Calculated properties

* CuI in P-3m1: r²SCAN net magnetic moment 0.00 μB per atom